DFT results

Compound; Symmetry; System; Functional; Result
RuNbO4; Cmmm, no. 65; -; DFT (r2SCAN); "density of states within about 0.2 eV of the Fermi level 0.355 states/eV per atom; spin polarisation near the Fermi level -68.39 %; largest spin moment on one atom 0.745 μB"
Ni3CuBi2; P-6m2, no. 187; -; DFT (r2SCAN); density of states within about 0.2 eV of the Fermi level 0.614 states/eV per atom
NbRu2Ag; Fm-3m, no. 225; -; RPBE; "density of states within about 0.2 eV of the Fermi level 1.304 states/eV per atom; mean Fermi velocity 3.125 10⁵ m/s"
CoCu2; Fm-3m, no. 225; -; WC; "density of states within about 0.2 eV of the Fermi level 1.748 states/eV per atom; mean Fermi velocity 1.545 10⁵ m/s; spin polarisation near the Fermi level -77.22 %; largest spin moment on one atom 1.449 μB"
ZrPdTe2S2; P2/m; -; DFT (PBEsol); density of states within about 0.2 eV of the Fermi level 0.294 states/eV per atom
Hg2BiBr; R-3m, no. 166; -; DFT (r2SCAN); "density of states within about 0.2 eV of the Fermi level 0.413 states/eV per atom; mean Fermi velocity 6.314 10⁵ m/s"
NiAs-type TiS; -; ε_[0001] = -0.8%, uniaxial; DFT (PBE); density of states within about 0.2 eV of the Fermi level 0.589 states/eV per atom
VSe2; -; sheet, -1.5% uniaxial strain along a shortest lattice vector; DFT (PBE); "density of states within about 0.2 eV of the Fermi level 0.483 states/eV per atom; spin polarisation near the Fermi level -11.47 %; largest spin moment on one atom 0.694 μB; energy relative to the unstrained cell 1.832 meV/atom; uniaxial stress, positive in tension -1.010 N/m"